Computed values

compound & symmetry & case & functional & remark & result \\
\hline
Bi$_{2}$Pb$_{2}$Te$_{5}$ & P$\bar{3}$m1 & - & LDA & without LO-TO splitting & highest phonon wavenumber at q = 0 (without LO–TO splitting) 140 1/cm \\
wurtzite gallium antimonide & - & under +2.25% shear between [1$\bar{1}$00] and [11$\bar{2}$0] & PET-MAD-S 1.6 (machine-learned potential) & - & E$_{strain}$ 1.339 meV/atom; stress in shear 0.696 GPa \\
monoclinic LiCoMo$_2$O$_8$ & #15 & - & PBE+U & - & a 9.312 angstrom; cell parameter along the b axis 11.51 angstrom; c 4.954 angstrom; lattice parameter β (conventional cell) 90.30 ° \\
TiZr$_{2}$HfO$_{8}$ & C222 & (001)-plane biaxial strain: +2% & r²SCAN & - & maximum distance from Ti to its first-shell neighbors 2.046 angstrom; strain perpendicular to the (001) plane -2.405 % \\